r2SCAN+rVV10 predicts that the reaction O-H* + O-AlMe2* → (O)2AlMe* + CH4 (later ligand exchange; following O-H* + AlMe3 → O-AlMe2* + CH4; the grafted Al is bonded to one O and one OH of the surface) on α-cristobalite SiO2(101) slab with 4.9 single Si–OH groups per square nanometer of surface (1.63 nm² cell) has a final length of the Al-O bond formed in the reaction of 1.71 angstrom.
r2SCAN+rVV10 gives the reaction (O)2Al(OiPr)* + H2O → (O)2Al(OH)* + iPrOH (co-reactant's ligand exchange; following O-H* + AlMe2(OiPr) → O-AlMe(OiPr)* + CH4 and then O-H* + O-AlMe(OiPr)* → (O)2Al(OiPr)* + CH4; the grafted Al is bonded to two O and one OH of the surface) on α-phase Al2O3(0001) surface after hydroxylation, with an areal density of bridging OH of 15.3 nm⁻² (1.37 nm² cell) an Al–O distance for the bond formed in the reaction, in the product of 1.73 angstrom.
r2SCAN+rVV10 gives the reaction O-H* + AlEt3 → O-AlEt2* + C2H6 (first ligand exchange) on monoclinic HfO2(001) hydroxylated to 7.6 bridging OH/nm² (1.06 nm² cell) a final length of the Al-O bond formed in the reaction of 1.82 angstrom.